Formula  Symmetry  Theory  Remark  Result
SrHfPb2O6  F-43m  r2SCAN meta-GGA  doubtful  hole mass (harmonic mean over directions) 1.482 m_e
AlMo$_4$Ti$_5$  P4/mmm, no. 123  PET-OMAD-S (machine-learned potential)  -  lowest optical phonon at the zone centre (negative if imaginary) 39.05 cm⁻¹
Co$_2$CuPd$_5$  I4/mmm, no. 139  DFT (PBEsol)  -  magnetic moment 0.69 μB/atom
Au$_6$O$_7$Si$_2$  P2/c, no. 13  optB88-vdW  doubtful: it includes the strain energy of another functional's geometry  formation energy -0.91 eV/atom